At the GFN1-xTB (tight binding) level, TaWMo2Se8 (Pmm2, orthorhombic) (+2.4% biaxial strain in the (010) plane) shows a density of states within about 0.4 eV of the Fermi level of 0.313 states/eV per atom, an energy relative to the unstrained cell of 11.57 meV/atom and a mean in-plane stress, positive in tension of 3.872 GPa.
At the GGA-PBE level, ordered W0.5Mo0.5N (Pnnm, orthorhombic) (remark: doubtful: the cells may differ in a second way, such as a distortion that only some of them made, so their differences needn't come from the stated change) shows a density of states within about 0.4 eV of the Fermi level of 0.453 states/eV per atom and an energy relative to the Cm order of 10.54 meV/atom.
At the GGA-PBE level, HfSiCSn (P3m1, trigonal) shows a density of states within about 0.4 eV of the Fermi level of 0.546 states/eV per atom.
According to optB88-vdW, HfMoSe4 (P-3m1) (+1.5% biaxial strain in the (0001) plane, other dimensions held) has a density of states within about 0.4 eV of the Fermi level of 0.190 states/eV per atom.
According to PBE+D3(BJ), Mo3ReS8 (Imm2, orthorhombic) has a density of states within about 0.4 eV of the Fermi level of 0.241 states/eV per atom.
According to revPBE, ordered Ta0.5Nb0.5Al2 (P2, monoclinic) (on the lattice of TaNbSi4) has a density of states within about 0.4 eV of the Fermi level of 0.736 states/eV per atom.
At the r²SCAN level, gallium antimonide (GaSb) (Pa-3, cubic) shows a density of states within about 0.4 eV of the Fermi level of 0.122 states/eV per atom.
According to GGA-PBE, vanadium dioxide(B) (C2/m, monoclinic) has a density of states within about 0.4 eV of the Fermi level of 0.417 states/eV per atom, a spin polarisation near the Fermi level of 92.38 % and a largest spin moment on one atom of 1.165 μB.
At the DFT-LDA level, CoZnSe2 (Cm, monoclinic) shows a density of states within about 0.4 eV of the Fermi level of 0.806 states/eV per atom and a largest spin moment on one atom of 1.615 μB.
According to r2SCAN+rVV10, ZrTa2C3 (P2_1/m, monoclinic) (+1% uniaxial strain along [001]) has a density of states within about 0.4 eV of the Fermi level of 0.275 states/eV per atom.
At the GGA-PBEsol level, Ta3Mo3Ga2C4 (P3m1, trigonal) shows a density of states within about 0.4 eV of the Fermi level of 0.430 states/eV per atom.
According to r²SCAN, K4CrPtF12 (R-3m, rhombohedral) (+1.5% biaxial strain in the (0001) plane, other dimensions held) (remark: doubtful) has a density of states within about 0.4 eV of the Fermi level of 0.210 states/eV per atom and a spin polarisation near the Fermi level of 89.02 %.
According to GGA-PBE, TiW2NbO8 (Pmmm, orthorhombic) (+1% uniaxial strain along [010]) has a density of states within about 0.4 eV of the Fermi level of 0.487 states/eV per atom, an energy relative to the unstrained cell of 1.578 meV/atom and a uniaxial stress, positive in tension of 4.715 GPa.
At the GGA-PBE level, ZrCrMo4N6 (P3m1) shows a density of states within about 0.4 eV of the Fermi level of 0.500 states/eV per atom, a spin polarisation near the Fermi level of 10.07 % and a largest spin moment on one atom of 1.420 μB.
At the GGA-PBEsol level, Ru4Pt2NiAl7 (P4mm) (+2.4% uniaxial strain along [110], other dimensions held) shows a density of states within about 0.4 eV of the Fermi level of 0.458 states/eV per atom, an energy relative to the unstrained cell of 8.031 meV/atom and a uniaxial stress, positive in tension of 7.990 GPa.
At the GGA-PBE level, PbRe2O6 (R-3m, rhombohedral) (-2.4% uniaxial strain along [0001]) shows a density of states within about 0.4 eV of the Fermi level of 0.414 states/eV per atom and a uniaxial stress, positive in tension of -10.05 GPa.
At the rev-vdW-DF2 level, NbW3S8 (Imm2) shows a density of states within about 0.4 eV of the Fermi level of 0.278 states/eV per atom.
At the LAK level, Ti4FeS8 (C2/m, monoclinic) (at 10 GPa) shows a density of states within about 0.4 eV of the Fermi level of 0.387 states/eV per atom.
At the rev-vdW-DF2 level, TaW3S8 (Pmm2, orthorhombic) (-3% biaxial strain in the (010) plane) shows a density of states within about 0.4 eV of the Fermi level of 0.293 states/eV per atom, an energy relative to the unstrained cell of 31.45 meV/atom and a mean in-plane stress, positive in tension of -9.493 GPa.
According to revTPSS, B31 nickel monosilicide has a density of states within about 0.4 eV of the Fermi level of 0.283 states/eV per atom.
According to r²SCAN, FeV4TaO12 (Cmmm, orthorhombic) (remark: not the ground state) has a density of states within about 0.4 eV of the Fermi level of 0.404 states/eV per atom, a spin polarisation near the Fermi level of 62.45 % and a largest spin moment on one atom of 3.711 μB.
At the GGA-PBEsol level, Ta3Nb3CN5 (Cm, monoclinic) (-0.8% biaxial strain in the (001) plane) shows a density of states within about 0.4 eV of the Fermi level of 0.267 states/eV per atom, an energy relative to the unstrained cell of 3.076 meV/atom and a mean in-plane stress, positive in tension of -5.845 GPa.
At the GGA-PBEsol level, La2Ru6SiGe3 (P-6m2) (-1.2% biaxial strain in the (0001) plane) shows a density of states within about 0.4 eV of the Fermi level of 0.887 states/eV per atom and a mean in-plane stress, positive in tension of -3.534 GPa.
At the optB88-vdW level, TiMo2ReS8 (P-6m2, hexagonal) (+3% shear strain between [11-20] and [1-100]) (remark: doubtful) shows a density of states within about 0.4 eV of the Fermi level of 0.292 states/eV per atom.